When CuAu-ordered InGaP2 (space group #115) is calculated with revPBE, the cell volume per atom is 24 Å^3/atom.